Computed values

[LDA] BN (boron nitride) (space group Fmm2) (remark: doubtful: it includes the strain energy of another functional's geometry): formation energy = -1.50 eV per atom; vs experiment: BN (phase not stated): formation enthalpy = -254.4 kJ/mol (298 K)
[LDA] (001)-oriented MoSi2-type Ti2Zn surface, 5.4 Å thin film (remark: doubtful: it includes the strain energy of another functional's geometry): surface energy = 2.79 J/m²
[rVV10] (100)-oriented Mo2 Si10 W3 surface (space group C2/m), 8.3 Å thin film: work function = 4.62 eV
[rev-vdW-DF2] Bi1 Ge2 Sb3 Te8 (space group Pm): mean spacing of the layers = 13.81 Å
[PBEsol] (11-20)-oriented Al1 Ga1 In1 P3 surface (space group P3m1), 4.0 Å thin film: surface energy = 0.65 J/m²
[PBEsol] FeB-type YPt (space group Pnma), (001) surface, 11.0 Å film: mean distance to the nearest neighbour = 2.803 Å, distance between the film's outermost nuclei = 9.723 Å, shortest distance between two atoms = 2.739 Å
[SevenNet-0 (machine-learned potential)] Rh2CdPb3 (space group Fmm2): volume = 22.2 Å³ per atom
[SevenNet-l3i5 (machine-learned potential)] ZnSnO3 (zinc tin trioxide) (space group C2/m) (remark: without LO-TO splitting): highest zone-center phonon = 648 cm⁻¹
[PBE] Nb1 O10 Ta2 V1 (space group Pm): theoretical band gap = 1.15 eV
[PBEsol] Si5 Sn3 (space group P-43m): bulk modulus = 67 GPa
[PBE] ZrAs2 (zirconium diarsenide) (space group Pnma), (001) slab, 9.0 Å thin film (remark: doubtful: it includes the strain energy of another functional's geometry): surface energy = 1.23 J/m²
[PBE] (11-20)-oriented norsethite BaMgC2O6 surface (space group R-3m), 10.2 Å thin film: mean distance to the nearest neighbour = 1.509 Å, distance between the film's outermost nuclei = 9.472 Å, shortest distance between two atoms = 1.267 Å
[revPBE+D3(BJ)] B2AsSb (space group R3m), neutral B interstitial, 28-atom cell, from the pure elements (remark: doubtful: it includes the strain energy of another functional's geometry): formation energy = 3.08 eV
[HSE06@PBE] (010)-oriented Ag1 Al1 Se1 Te1 surface (space group Cc), 13.2 Å thin film: ionization energy = 6.03 eV
[PET-MAD-S 1.6+D3(BJ) (machine-learned potential)] Cd10 S1 Se8 Te1 (space group C222): shear modulus (Hill average) = 14.27 GPa, Young's modulus (Hill average) = 39.08 GPa, highest zone-centre vibration of the computed cell = 269.7 cm⁻¹, energy of mixing from Cd5Se4Te and Cd5Se4S in the I-4m2 structure = 0.864 meV/atom, Poisson's ratio (Hill average) = 0.369, longitudinal speed of sound in a polycrystal = 3.518 km/s
[LAK] (110)-oriented B1 magnesium selenide surface, 9.7 Å thin film: electron affinity = 3.66 eV